DFT results

When FeVO(PO4) in C2/c is calculated with r²SCAN+U, the current spin polarization along the optimal direction is 0.0 %, the largest altermagnetic band splitting is 0.00 eV, the average altermagnetic (AM) splitting of opposite-spin bands is 0.000 eV and the altermagnetic (AM) stabilisation energy ΔE = min(E_non-AM) − min(E_AM) is -12.0 meV per magnetic atom.
We ran DFT-r2SCAN on CoS in P42/mnm and found that its current spin polarization along the optimal direction is 0.0 %, its largest altermagnetic band splitting is 0.00 eV, its average altermagnetic (AM) splitting of opposite-spin bands is 0.000 eV and its altermagnetic (AM) stabilisation energy ΔE = min(E_non-AM) − min(E_AM) is -36.1 meV per magnetic atom.
We ran DFT-r2SCAN on Cu2MnF6 in P21/c and found that its current spin polarization along the optimal direction is 0.0 %, its largest altermagnetic band splitting is 0.00 eV, its average altermagnetic (AM) splitting of opposite-spin bands is 0.000 eV and its altermagnetic (AM) stabilisation energy ΔE = min(E_non-AM) − min(E_AM) is -4.6 meV per magnetic atom.
We ran r²SCAN+U on Fe2TiO5 in C2/c and found that its current spin polarization along the optimal direction is 0.0 %, its largest altermagnetic band splitting is 0.00 eV, its average altermagnetic (AM) splitting of opposite-spin bands is 0.000 eV and its altermagnetic (AM) stabilisation energy ΔE = min(E_non-AM) − min(E_AM) is -18.4 meV per magnetic atom.
We ran r²SCAN+U on CsCr2F6 in P-1 and found that its current spin polarization along the optimal direction is 0.0 %, its largest altermagnetic band splitting is 0.00 eV, its average altermagnetic (AM) splitting of opposite-spin bands is 0.000 eV and its altermagnetic (AM) stabilisation energy ΔE = min(E_non-AM) − min(E_AM) is -8.2 meV per magnetic atom.
We ran r²SCAN+rVV10 on LiScCrSe3 in P6322 and found that its current spin polarization along the optimal direction is 0.0 %, its largest altermagnetic band splitting is 0.00 eV, its average altermagnetic (AM) splitting of opposite-spin bands is 0.000 eV and its altermagnetic (AM) stabilisation energy ΔE = min(E_non-AM) − min(E_AM) is -227.5 meV per magnetic atom.
We ran DFT-r2SCAN on LiMn2Ge in P4/mmm and found that its current spin polarization along the optimal direction is 29 %, its largest altermagnetic band splitting is 1.52 eV, its average altermagnetic (AM) splitting of opposite-spin bands is 0.470 eV and its altermagnetic (AM) stabilisation energy ΔE = min(E_non-AM) − min(E_AM) is 129.2 meV per magnetic atom.
We ran r²SCAN+U on double perovskite Ca2CoWO6 and found that its current spin polarization along the optimal direction is 0.0 %, its largest altermagnetic band splitting is 0.00 eV, its average altermagnetic (AM) splitting of opposite-spin bands is 0.000 eV and its altermagnetic (AM) stabilisation energy ΔE = min(E_non-AM) − min(E_AM) is -6.9 meV per magnetic atom.
When CrThS3 in Pnma is calculated with DFT-r2SCAN, the current spin polarization along the optimal direction is 0.0 %, the largest altermagnetic band splitting is 0.00 eV, the average altermagnetic (AM) splitting of opposite-spin bands is 0.000 eV and the altermagnetic (AM) stabilisation energy ΔE = min(E_non-AM) − min(E_AM) is -3.0 meV per magnetic atom.
When Sr2TiRuO6 in P4/mbm is calculated with DFT-r2SCAN, the current spin polarization along the optimal direction is 0.0 %, the largest altermagnetic band splitting is 0.00 eV, the average altermagnetic (AM) splitting of opposite-spin bands is 0.000 eV and the altermagnetic (AM) stabilisation energy ΔE = min(E_non-AM) − min(E_AM) is -222.8 meV per magnetic atom.
We ran DFT-r2SCAN on rhombohedral V2O3 and found that its current spin polarization along the optimal direction is 0.0 %, its largest altermagnetic band splitting is 0.00 eV, its average altermagnetic (AM) splitting of opposite-spin bands is 0.000 eV and its altermagnetic (AM) stabilisation energy ΔE = min(E_non-AM) − min(E_AM) is -38.4 meV per magnetic atom.
We ran DFT-r2SCAN on LiMnO2 in P21/c and found that its current spin polarization along the optimal direction is 0.0 %, its largest altermagnetic band splitting is 0.00 eV, its average altermagnetic (AM) splitting of opposite-spin bands is 0.000 eV and its altermagnetic (AM) stabilisation energy ΔE = min(E_non-AM) − min(E_AM) is -0.7 meV per magnetic atom.
We ran r²SCAN+U on Ca2CrVO6 in P21 and found that its current spin polarization along the optimal direction is 0.0 %, its largest altermagnetic band splitting is 0.00 eV, its average altermagnetic (AM) splitting of opposite-spin bands is 0.000 eV and its altermagnetic (AM) stabilisation energy ΔE = min(E_non-AM) − min(E_AM) is -9.2 meV per magnetic atom.
When Ag3O4 in P21/c is calculated with DFT-r2SCAN, the current spin polarization along the optimal direction is 0.0 %, the largest altermagnetic band splitting is 0.00 eV and the average altermagnetic (AM) splitting of opposite-spin bands is 0.000 eV.
When CuCoSCl in I212121 is calculated with DFT-r2SCAN, the current spin polarization along the optimal direction is 0.0 %, the largest altermagnetic band splitting is 0.00 eV, the average altermagnetic (AM) splitting of opposite-spin bands is 0.000 eV and the altermagnetic (AM) stabilisation energy ΔE = min(E_non-AM) − min(E_AM) is -12.4 meV per magnetic atom.
We ran DFT-r2SCAN on NiRe2O6 in P21/c and found that its current spin polarization along the optimal direction is 0.0 %, its largest altermagnetic band splitting is 0.00 eV, its average altermagnetic (AM) splitting of opposite-spin bands is 0.000 eV and its altermagnetic (AM) stabilisation energy ΔE = min(E_non-AM) − min(E_AM) is -8.3 meV per magnetic atom.
When CaCrF4 in I4/mcm is calculated with r²SCAN+U, the current spin polarization along the optimal direction is 0.0 %, the largest altermagnetic band splitting is 0.00 eV, the average altermagnetic (AM) splitting of opposite-spin bands is 0.000 eV and the altermagnetic (AM) stabilisation energy ΔE = min(E_non-AM) − min(E_AM) is -4.4 meV per magnetic atom.
When MgMn2GaN in P4/mmm is calculated with DFT-r2SCAN, the current spin polarization along the optimal direction is 26 %, the largest altermagnetic band splitting is 1.84 eV, the average altermagnetic (AM) splitting of opposite-spin bands is 0.497 eV and the altermagnetic (AM) stabilisation energy ΔE = min(E_non-AM) − min(E_AM) is 31.7 meV per magnetic atom.